First-principles data

Sr2Zn6Ga3, (10-10) film, about 13 Å thick (on the ordered crystal's own axes), with Tl for the outermost Ga
functional: SOGGA
work function: 3.32 eV

tetragonal intermetallic Hf2Pt2GaBi (I-42d), (1 1 0) surface plane, 6.7 Å film
functional: r2SCAN meta-GGA
work function: 4.18 eV

calcium palladium silver silicide CaPdAgSi2, thin (100)-oriented layer, about 10 Å thick
functional: r2SCAN meta-GGA
work function: 4.14 eV

orthorhombic intermetallic Ir5Pt (Cmmm), (1 0 0) surface plane, 5.8 Å film
functional: r2SCAN meta-GGA
work function: 5.52 eV

intermetallic PdAuIn2, thin (110)-oriented layer, about 12 Å thick, with Sb for the outermost In
functional: HSE06 hybrid DFT
remark: doubtful
work function: 4.28 eV

tetragonal tantalum tungsten silicide TaWSi4 (P4/mmm), (1 1 0) surface plane, 11.4 Å film
functional: r2SCAN+SOC
work function: 4.21 eV

monoclinic zirconium titanium nitride ZrTiN (C2/m), (0 0 1) surface plane, 9.9 Å film
functional: vdW-DF-C09
work function: 3.21 eV

monoclinic intermetallic Ba2Zn2Al (C2/m), (0 1 0) surface plane, 9.9 Å film
functional: DFT (PBEsol)
work function: 2.66 eV